Computed values

According to DFT-PBE, a (010)-oriented high-temperature LaBO3 surface (7.7-Å-thick slab) has an electron affinity of 2.70 eV.

At the HSE06@PBE level, a (10-10)-oriented wurtzite CdTe surface (16.2-Å-thick slab) shows an electron affinity of 4.02 eV. Experiment gives CdTe (cubic, F-43m) an electron affinity of 4.28 eV.